{"compound": "Ba2TlNbO6", "space_group": "R-3", "system": "V_Ba⁰, supercell size: 40 atoms, reference: pure elements", "method": "HSE06", "remark": "doubtful: it includes the strain energy of another functional's geometry", "defect formation energy [eV]": 10.4}
{"compound": "La2Au3Cu", "space_group": "Pmm2", "system": "neutral La-on-Au antisite (next to 3 Au), 24-atom cell, from the pure elements", "method": "r2SCAN+SOC", "remark": "doubtful: it includes the strain energy of another functional's geometry", "defect formation energy [eV]": 1.8}
{"compound": "Zr4AlAs", "space_group": "P4/mcc", "system": "V_As⁰, supercell size: 24 atoms, reference: pure elements", "method": "LDA", "remark": "doubtful: it includes the strain energy of another functional's geometry", "defect formation energy [eV]": 3.8}
{"compound": "MnBiS2Cl", "space_group": "Pnma", "system": "V_Cl⁰, supercell size: 40 atoms, reference: pure elements", "method": "r²SCAN", "remark": "not the ground state", "defect formation energy [eV]": 3.6}
{"compound": "MgCu5", "space_group": "F-43m", "system": "Mg_Cu⁰ (6-fold site), in the copper-rich limit, using a cell of 48 atoms", "method": "PET-MAD-S 1.6 (machine-learned potential)", "defect formation energy [eV]": 0.5}
{"compound": "Sr2ZrTiO6", "space_group": "C2/m", "system": "V_O⁰ (4-fold site), supercell size: 30 atoms, reference: pure elements", "method": "PBEsol", "remark": "doubtful", "defect formation energy [eV]": 6.2}
{"compound": "Mn2FeGaC", "space_group": "P4/mmm", "system": "Fe_Ga⁰, supercell size: 30 atoms, reference: pure elements", "method": "r²SCAN", "defect formation energy [eV]": 0.7}
{"compound": "Sc2TiGa9", "space_group": "P4/mmm", "system": "V_Ga⁰ (site 2 of 4), supercell size: 24 atoms, reference: pure elements", "method": "HSE06", "remark": "doubtful: it includes the strain energy of another functional's geometry", "defect formation energy [eV]": 0.6}
{"compound": "SrPd2Al", "space_group": "P63/mmc", "system": "V_Al⁰, supercell size: 32 atoms, reference: pure elements", "method": "HSE06", "remark": "doubtful: it includes the strain energy of another functional's geometry", "defect formation energy [eV]": 2.5}
{"compound": "ZrCo4Au", "space_group": "F-43m", "system": "V_Au⁰, supercell size: 24 atoms, reference: pure elements", "method": "WC", "remark": "doubtful: it includes the strain energy of another functional's geometry", "defect formation energy [eV]": 2.9}
{"compound": "YHfNi2Al4", "space_group": "Amm2", "system": "Al_Hf⁰, supercell size: 32 atoms, reference: pure elements", "method": "SevenNet-0 (machine-learned potential)", "defect formation energy [eV]": 0.6}
{"compound": "In3Al3As4Sb2", "space_group": "Cm", "system": "neutral Sb-on-In antisite (next to 3 As and 1 Sb), 36-atom cell, from the pure elements", "method": "HSE06", "remark": "doubtful: it includes the strain energy of another functional's geometry", "defect formation energy [eV]": 2.0}
{"compound": "GaAlP2", "space_group": "P21/m", "system": "V_P⁰ (next to 1 Al, 2 Ga and 1 P), supercell size: 32 atoms, reference: pure elements", "method": "r²SCAN", "defect formation energy [eV]": 2.9}
{"compound": "Sn3PtS4Se4", "space_group": "Pm", "system": "O_i⁰, supercell size: 24 atoms, reference: pure elements", "method": "SCAN+rVV10", "remark": "doubtful: it includes the strain energy of another functional's geometry", "defect formation energy [eV]": -1.3}
{"compound": "Zr3CuAl3Ge2", "space_group": "P-62m", "system": "V_Ge⁰, supercell size: 27 atoms, reference: pure elements", "method": "LDA", "remark": "doubtful: it includes the strain energy of another functional's geometry", "defect formation energy [eV]": 3.2}
{"compound": "In2Al5P2As5", "space_group": "Cm", "system": "P_In⁰ (next to 4 As), supercell size: 42 atoms, reference: pure elements", "method": "SevenNet-0 (machine-learned potential)", "defect formation energy [eV]": 0.9}
{"compound": "Sc4As3S", "space_group": "Cmmm", "system": "V_S⁰, supercell size: 32 atoms, reference: pure elements", "method": "optB88-vdW", "remark": "doubtful: it includes the strain energy of another functional's geometry", "defect formation energy [eV]": 5.0}
{"compound": "InGa3P3Sb", "space_group": "Pmm2", "system": "Ga_i⁰, supercell size: 32 atoms, reference: pure elements", "method": "r²SCAN", "defect formation energy [eV]": 3.1}
{"compound": "Zr6MnS2", "space_group": "P31m", "system": "neutral S vacancy, 27-atom cell, from the pure elements", "method": "HSE06", "remark": "doubtful: it includes the strain energy of another functional's geometry", "defect formation energy [eV]": 4.8}
{"compound": "YIrGe", "space_group": "Pnma", "system": "neutral Ir vacancy, 24-atom cell, from the pure elements", "method": "r2SCAN+SOC", "remark": "doubtful: it includes the strain energy of another functional's geometry", "defect formation energy [eV]": 2.0}
{"compound": "Sn6GeSi5", "space_group": "P3m1", "system": "V_Sn⁰ (site 5 of 6), supercell size: 36 atoms, reference: pure elements", "method": "PBEsol", "defect formation energy [eV]": 2.9}
{"compound": "Pd4AuZn5", "space_group": "P4/mmm", "system": "neutral Zn-on-Au antisite, 40-atom cell, from the pure elements", "method": "r²SCAN", "defect formation energy [eV]": 0.3}
{"compound": "RbK2LaI6", "space_group": "R3", "system": "La_K⁰ (site 2 of 2), supercell size: 30 atoms, reference: pure elements", "method": "MS1", "remark": "doubtful: it includes the strain energy of another functional's geometry", "defect formation energy [eV]": 1.7}
{"compound": "Li2MnF5", "space_group": "C2/c", "system": "V_Mn⁰, supercell size: 32 atoms, reference: pure elements", "method": "r2SCAN+rVV10", "defect formation energy [eV]": 7.9}